Computed values

1. MnCoNi₂ (space group Pmmm), -3% uniaxial strain along [100]: LDA electronic density of states near the Fermi level (within about 0.4 eV) 1.408 states/eV per atom, largest local spin magnetic moment μ_spin 2.555 Bohr magnetons
2. TaMoC2 (space group C2/m): LAK electronic density of states near the Fermi level (within about 0.4 eV) 0.397 states/eV per atom
3. Fe6Co5Ni (space group Cmmm), +1% biaxial strain in the (001) plane: WC electronic density of states near the Fermi level (within about 0.4 eV) 0.941 states/eV per atom, spin polarisation in the vicinity of the Fermi level -66.25 %, largest local spin magnetic moment μ_spin 2.787 Bohr magnetons
4. MgAl (space group R3̄m): PBE electronic density of states near the Fermi level (within about 0.4 eV) 0.426 states/eV per atom
5. NbZrP (space group Pnma): PBE electronic density of states near the Fermi level (within about 0.4 eV) 0.593 states/eV per atom
6. MnFePtNi₉ (space group P4mm), +2% biaxial strain in the (110) plane: PBEsol electronic density of states near the Fermi level (within about 0.4 eV) 1.173 states/eV per atom, spin polarisation in the vicinity of the Fermi level -42.23 %, largest local spin magnetic moment μ_spin 3.332 Bohr magnetons
7. ordered Ge₀.₇₅Si₁.₂₅C (space group Pm), at 15 GPa: PBE electronic density of states near the Fermi level (within about 0.4 eV) 0.176 states/eV per atom
8. Ge₇C (space group C2/m), +0.75% biaxial strain in the (001) plane: PBEsol electronic density of states near the Fermi level (within about 0.4 eV) 0.124 states/eV per atom, E(ε) − E(0) 1.119 meV atom⁻¹, average of the two in-plane principal stresses (tension taken as positive) 1.260 GPa
9. orthorhombic SrNbO₃, +3.6% shear strain between [010] and [100]: revTPSS electronic density of states near the Fermi level (within about 0.4 eV) 0.267 states/eV per atom
10. Mn (space group I4/mmm): LDA electronic density of states near the Fermi level (within about 0.4 eV) 1.421 states/eV per atom, largest local spin magnetic moment μ_spin 1.398 Bohr magnetons [expt.: Mn (γ): ordered moment 2.3 μB (for Mn, antiferromagnetic state)]
11. Co₃NiSi₈ (space group Pmmm): WC electronic density of states near the Fermi level (within about 0.4 eV) 0.265 states/eV per atom
12. ordered Zr₀.₅Ti₀.₅Si₂ (space group P2/c): LDA electronic density of states near the Fermi level (within about 0.4 eV) 0.364 states/eV per atom
13. MnPt₃ (space group P4/mmm): SCAN (remark: not the ground state) electronic density of states near the Fermi level (within about 0.4 eV) 0.744 states/eV per atom, largest local spin magnetic moment μ_spin 4.035 Bohr magnetons [expt.: MnPt3 (phase not stated): ordered moment 3.6 μB (for Mn, 77 K, atomically ordered)]
14. Ta₃HfC₂ (space group P6₃/mmc), on the lattice of Ta3AlC2: revTPSS electronic density of states near the Fermi level (within about 0.4 eV) 0.546 states/eV per atom
15. LiZn₂O₃ (space group C2/c): PBE (remark: doubtful) electronic density of states near the Fermi level (within about 0.4 eV) 0.584 states/eV per atom
16. Ti₆TaVC₄ (space group Cm), at 9 GPa: LDA electronic density of states near the Fermi level (within about 0.4 eV) 0.632 states/eV per atom
17. ordered TiSi₀.₇₅Ge₀.₂₅ (space group Fmmm): LDA electronic density of states near the Fermi level (within about 0.4 eV) 0.646 states/eV per atom
18. ordered PtGe₀.₅Si₀.₅ (space group Pm): LAK electronic density of states near the Fermi level (within about 0.4 eV) 0.231 states/eV per atom
19. PbSi7C4 (space group P3m1): GFN1-xTB (tight binding) electronic density of states near the Fermi level (within about 0.4 eV) 0.193 states/eV per atom
20. In6GaSb7 (space group R3m), +1.6% biaxial strain in the (0001) plane: revPBE (remark: doubtful) electronic density of states near the Fermi level (within about 0.4 eV) 0.049 states/eV per atom
21. ordered Zr₀.₅Ti₀.₅SeS (space group P3m1): PBE+D3(BJ) electronic density of states near the Fermi level (within about 0.4 eV) 0.237 states/eV per atom
22. NbSiCSn (space group Cm): PBEsol electronic density of states near the Fermi level (within about 0.4 eV) 0.456 states/eV per atom
23. Ge3Sb2Se3Te3 (space group C2/m), +2.4% biaxial strain in the (001) plane: LDA electronic density of states near the Fermi level (within about 0.4 eV) 0.314 states/eV per atom, E(ε) − E(0) 9.999 meV atom⁻¹, average of the two in-plane principal stresses (tension taken as positive) 2.429 GPa
24. Hf₈C₅ (space group R3̄m), +2% biaxial strain in the (0001) plane: revTPSS electronic density of states near the Fermi level (within about 0.4 eV) 0.399 states/eV per atom
25. RuNbMo2O10 (space group P4mm): PBE electronic density of states near the Fermi level (within about 0.4 eV) 0.299 states/eV per atom
26. Nb₄Ir₃P₈ (space group P4̄m2): PBEsol electronic density of states near the Fermi level (within about 0.4 eV) 0.444 states/eV per atom
27. TaNb5N6 (space group R32): PBE electronic density of states near the Fermi level (within about 0.4 eV) 0.116 states/eV per atom
28. BaTaIr₆Si₄ (space group P6/mmm): r2SCAN (remark: doubtful) electronic density of states near the Fermi level (within about 0.4 eV) 0.544 states/eV per atom
29. CdSnO₂ (space group Pm): LDA electronic density of states near the Fermi level (within about 0.4 eV) 0.070 states/eV per atom
30. Sn₃ReS₆Se₂ (space group P3m1): PBE+D3(BJ) electronic density of states near the Fermi level (within about 0.4 eV) 0.275 states/eV per atom
31. SiC (space group Pmm2), +4.5% biaxial strain in the (100) plane, other dimensions held: GFN1-xTB (tight binding) electronic density of states near the Fermi level (within about 0.4 eV) 0.292 states/eV per atom, E(ε) − E(0) 50.17 meV atom⁻¹, average of the two in-plane principal stresses (tension taken as positive) 13.22 GPa
32. V3W4N7 (space group P3m1), +1.6% uniaxial strain along [0001], other dimensions held: PBEsol electronic density of states near the Fermi level (within about 0.4 eV) 0.429 states/eV per atom, E(ε) − E(0) 6.089 meV atom⁻¹, σ_uniaxial (tensile > 0) 12.90 GPa